Simulation summary

compound; symmetry; case; theory; remark; result
TcV3O6; #146; -; r²SCAN+U; -; "elastic shear modulus 85 GPa; Young's modulus 223 GPa"
Ca3Pd12Ag; Im-3m; (100) surface; r²SCAN; -; specific surface energy 1.37 J/m^2
Be3Y4O9; #146; -; r²SCAN; -; net magnetic moment μ 0.00 Bohr magnetons per atom
Fe2Y4O9; #14; -; r²SCANh; -; calculated VBM–CBM gap 3.53 eV
MgCaTe2; #166; -; r²SCAN+rVV10; -; "ρ_calc 4.59 g/cm3; energy above the lowest-energy combination of other phases 34 meV/atom; atomisation energy per atom 3.70 eV per atom"
Sr2BaIF5; #129; -; r²SCAN; -; ΔEf -3.85 eV per atom
IrMgBa; #129; -; r²SCAN; -; bulk modulus 41 GPa
HgBeSi2As4 (110) surface; #82; -; r²SCAN+rVV10; -; specific surface energy 0.85 J/m^2
SrGdScZrS6; Pmc21; -; r²SCAN; -; bulk modulus 61 GPa
delafossite ScCuO2; #166; -; HSE06; -; net magnetic moment μ 0.00 Bohr magnetons per atom
MnSbF9; #147; -; r²SCAN+rVV10; -; "elastic shear modulus 17 GPa; Young's modulus 40 GPa"
Ca2Ba3As3 (0001) surface; #193; -; r²SCAN; on (0001), N next to Ba and Ca, H to As, Ba and Ca; "NH3 dissociation barrier relative to the adsorbed molecule at the r2SCAN level 0.80 eV; r2SCAN TS energy for NH3 dissociation relative to the gas-phase molecule and clean surface -0.1 eV"
InGaSeS2; P-3m1; -; r²SCAN+rVV10; -; ΔEf -0.75 eV per atom
GaIr4Fe2Li; #123; neutral vacant Fe site (VFe), iron chemical potential at its upper limit; r²SCAN; -; formation energy 2.68 eV
Rb8PdI6; Pm-3m; -; r²SCAN+rVV10; -; bulk modulus 12 GPa
Ru2Ca2BaO7 (011) surface; #36; -; r²SCAN; -; specific surface energy 1.06 J/m^2
GdSBr; #59; -; r²SCAN+rVV10; -; "largest atomic magnetic moment 6.96 μB; Js 0.00 T; energetic preference for ferromagnetism over the lowest-lying alternative ordering -4 meV per magnetic atom"
Ta2ScS4; #11; -; r²SCAN; -; mean atomic volume 20.3 Å3/atom
Zn8P2SeS3Br2; P-4; -; r²SCAN; -; electronic dielectric permittivity εel (r2SCAN meta-GGA) 5.86
Sr2Al4PoTe7; C2; -; HSE06; -; calculated lowest direct bandgap 2.05 eV
Nb3Zr5N8; #229; -; r²SCAN; -; "ρ_calc 7.62 g/cm3; energy above the lowest-energy combination of other phases 93 meV/atom; atomisation energy per atom 7.01 eV per atom; density of states at the Fermi level 0.34 per eV per atom"
ZnMn2C (10-10) surface; #194; -; r²SCAN; -; vacuum work function 4.27 eV
Mn7As6O20H8; #148; -; r²SCAN+U+rVV10; -; bulk modulus 25 GPa
Y3ScO6; R3; -; r²SCAN; -; ΔEf -3.81 eV per atom